When 2H-SiC (P63mc) is calculated with DFT-PBE (remark: doubtful: it includes the strain energy of another functional's geometry), the ΔE (vs. R3m phase) is 3.43 meV atom⁻¹.